Computed values

r2SCAN-D4/SMD//B3LYP-D4 predicts that the Si–Ge bond-breaking reaction with two HF in aqueous etching of SiGe, modeled by the Si(GeH3)(OH)2-GeH3 cluster (3 additional explicit water molecules, 1 M preassociated etchant, associative pathway) (remark: this method missed its lab check) has a free energy of the pre-reaction complex with respect to the isolated reactants at 25 °C of 18.6 kJ mol⁻¹, a relative Gibbs energy of TS1 (Si-F formation, 25 °C, separated reactants taken as zero) of 57.5 kJ mol⁻¹, a G(first intermediate, adduct) − G(separated reactants) at 25 °C of 45.5 kJ mol⁻¹, a ΔG of TS2 vs. separated reactants (Si–Ge cleavage, 25 °C) of 58.6 kJ mol⁻¹, a free energy of intermediate 2, with the bond cleaved and a new group on the centre, relative to the isolated reactants at 25 °C of 35.1 kJ mol⁻¹ and a Gibbs energy ΔG of transition state 3 (involving 2 hydrogen transfers) at 25 °C referenced to the reactants at infinite separation of 35.0 kJ mol⁻¹. DLPNO-CCSD(T)/CBS//B3LYP-D4 plus ωB97M-V/SMD solvation gives the aqueous cleavage of the P-O bond of [PH(O)(OH)-OPH(O)2]⁻ by water (direct mechanism in pure water, no adduct, 3 extra explicit H2O) (remark: this method missed its lab check) a free energy of the pre-reaction complex with respect to the isolated reactants at 25 °C of 3.5 kJ mol⁻¹, a Gibbs energy of the transition state relative to the separated reactants (P-O forms, P-O breaks and H transfer, 25 °C) of 100.1 kJ/mol and a Gibbs free energy change from the separated reactants to the product complex at 25 °C of -17.2 kJ mol⁻¹.